Calculated properties

| compound | symmetry | system | method | remark | net spin moment of the cell [μB] | largest spin moment on one atom [μB] |
|---|---|---|---|---|---|---|
| SnPN3 | Amm2 | neutral P vacancy, 30-atom cell | DFT-PBE | doubtful: the moment doesn't fit the electron count, so bands are partly filled on this k-mesh | 4.842 | 0.938 |
| YScIn₂N₄ | Pm, no. 6 | point defect C_N (site 5 of 8), x_C = 6.25% | DFT-PBE | - | 0.992 | 0.311 |
| tungsten sulfoselenide | P6̄m2, no. 187 | vanadium atom occupying a W lattice site (next to 3 S and 3 Se), x_V = 25% | DFT (LDA) | doubtful: the moment doesn't fit the electron count, so bands are partly filled on this k-mesh | 0.597 | 0.511 |
| α-sodium aluminate | - | point defect V_Al×, +1.2% biaxial strain in the (0001) plane of the ordered structure, 28-atom supercell | DFT-PBE | - | 3 | 0.242 |
| TiSi3C4 | R3m | neutral H interstitial, 32-atom cell | DFT-PBE | doubtful | 0.004 | 0.001 |
| rutile magnesium fluoride | - | point defect Au_Mg, (001)-oriented, in-plane biaxial strain of +1.5%, 1 of 8 sites doped | DFT (LDA) | - | 1 | 0.635 |
| Li₄CaN₂ | I4₁/amd, no. 141 | point defect Mg_Li (12-fold site), x_Mg = 12.5% | DFT (LDA) | doubtful | 0.000 | 0.000 |
| t-zirconia | - | point defect V_Zr×, 24-atom host supercell | optB88-vdW | - | 4 | 0.600 |
| WMoS₄ | P6̄m2, no. 187 | point defect Sc_W, 1 of 4 replaced | LAK | doubtful: the moment doesn't fit the electron count, so bands are partly filled on this k-mesh | 2.065 | 0.483 |
| WMoTe₄ | P6̄m2, no. 187 | vanadium atom occupying a W lattice site, 1 of 4 replaced | rev-vdW-DF2 | doubtful: the moment doesn't fit the electron count, so bands are partly filled on this k-mesh | 0.607 | 0.317 |
| Nb2WVO8 | P2/m | F substituting for O (next to 1 Nb and 2 V), 6.25% F | hybrid DFT (HSE06) | doubtful: the cells may differ in a second way, such as a distortion that only some of them made, so their differences needn't come from the stated change | 1.947 | 0.642 |
| SbAlSe3 | P3m1 | Ti substituting for Sb, 25% Ti | DFT-PBEsol | doubtful: the moment doesn't fit the electron count, so bands are partly filled on this k-mesh | 0.778 | 0.592 |
| Mg₄SnGeSi₂N₈ | P1, no. 1 | point defect Ga_Si (site 1 of 2), 1 of 4 replaced | PBEsol+D3 | - | 0.971 | 0.225 |
| Mg₂SnSiO₆ | R3, no. 146 | point defect Sb_Si, 1 of 4 replaced | DFT (r2SCAN) | - | 1 | 0.145 |
| Cs₄PCl | Pmc2₁, no. 26 | point defect V_Cl×, 24-atom host supercell | DFT-PBEsol | doubtful: the moment doesn't fit the electron count, so bands are partly filled on this k-mesh | 0.853 | 0.008 |
| zinc-blende tin carbide | - | point defect V_C×, 32-atom host supercell | DFT-PBE | doubtful: the moment doesn't fit the electron count, so bands are partly filled on this k-mesh | 0.666 | 0.048 |